Calculated properties

| crystal | case | functional | remark | lower limit of log10 of the uptake rate on Mo(110) over that on nitrided HfO2 (150 °C) | lower limit of log10 of the uptake rate on Mo(110) over that on nitrided HfO2 (250 °C) | lower limit of log10 of the uptake rate on Mo(110) over that on nitrided HfO2 (350 °C) | upper limit of log10 of the uptake rate on Mo(110) over that on nitrided HfO2 (150 °C) | upper limit of log10 of the uptake rate on Mo(110) over that on nitrided HfO2 (250 °C) | upper limit of log10 of the uptake rate on Mo(110) over that on nitrided HfO2 (350 °C) |
|---|---|---|---|---|---|---|---|---|---|
| bare Mo(110) versus aminated monoclinic HfO2(001), with 3.8 bridging NH2 and 3.8 bridging OH per nm² | initial uptake of Mo(CO)6 with no inhibitor, precursor at 10 Pa | transition-state theory on rev-vdW-DF2//r2SCAN+rVV10 (no better than guessing on published processes) | this method missed its lab check on sticking probabilities; first steps on ideal surfaces, not a film's selectivity; the limits are for a further step that takes 1 s or no time; the slab has a lower form; this approach missed its lab check on selectivity; uptake on Mo(110) may be too high | 8.6 | 8.0 | 7.6 | 16.0 | 13.8 | 12.2 |